First-principles data

r2SCAN+rVV10 gives K₂PtAs₂Se₆ in P3̄ an effective mass of conduction electrons within the a–b plane of 0.77 m₀ and an electron effective mass along c of 4.4 m₀.
r²SCAN predicts that ZrPd₁₂Sn₃ in P4/mmm has a reflectivity at 450 nm of 61 %, a reflectivity at 550 nm of 65 %, a reflectivity at 633 nm of 64 % and a reflectivity at 650 nm of 64 %.
r2SCAN+rVV10 gives Cs₃Np₂OCl₁₀ in I4/mmm a conduction-band density-of-states effective mass of 14 m₀, a 300 K effective density of conduction-band states NC of 1.3e+21 cm^-3, an energy separation to the next conduction band of the same spin of 0.95 eV, a m*_DOS,h of 15 m₀, a valence-band effective DOS at 300 K of 1.5e+21 cm^-3 and an energy separation to the next valence band of the same spin of 0.09 eV.
r2SCAN+rVV10 gives NaNbOBr4 in C2 a 4d orbital population per Nb atom (occupied states) of 2.9, an occupied Nb 4d band centre relative to the VBM of -3.24 eV, a 2p orbital population per O atom (occupied states) of 4.7, an occupied O 2p band centre relative to the VBM of -3.46 eV, a 4p orbital population per Br atom (occupied states) of 5.3 and an occupied Br 4p band centre relative to the VBM of -1.45 eV.
r²SCAN gives TaNb₅C₆ in C2/m an imaginary part of the interband dielectric function at 3 eV of 8.3 and an imaginary part of the interband dielectric function at 5 eV of 13.
r2SCAN+rVV10 predicts that Mg₂Al₂Se₅ in P3̄m1 has a conduction-band effective mass of 0.22 m₀.
r²SCAN gives Na₂Cu₂PuSe₄ in C2/m a Bader volume averaged over Na sites of 10.2 Å³, a Bader volume averaged over Cu sites of 13.9 Å³, a Bader volume averaged over Pu sites of 19.6 Å³ and a Bader volume averaged over Se sites of 33.3 Å³.
r2SCAN+U gives FeVSbO₆ in P4₂nm an effective mass of conduction electrons within the a–b plane of 5.7 m₀.